Calculated properties

optB88-vdW//rev-vdW-DF2 predicts that the reaction CH3CO* → CH3C* + O* on Al-terminated NiAl(100) (remark: not checked against measurements) has a ΔE_rxn (species adsorbed separately) of -0.82 eV.